crystal; space group; case; method; remark; result
AgBiSCl2; Cmcm; Sn_Bi center, 1 in 6; r2SCAN+D3(BJ); -; "lattice constant a 4.001 Å; lattice constant b 13.33 Å; lattice constant c 8.822 Å; mean distance from the doped site to its 8 nearest neighbours 3.002 Å; change in volume per atom -0.864 %"
ordered InP0.5Sb0.5; P3m1; -; DFT-PBE; doubtful; "elastic constant C13 23.49 GPa; elastic constant C33 92.84 GPa; elastic constant C44 18.47 GPa"